At the r²SCAN level, the (101) surface of CaBe2Ge2-type LaPt2Ge2 shows an E_vac − EF of 3.10 eV.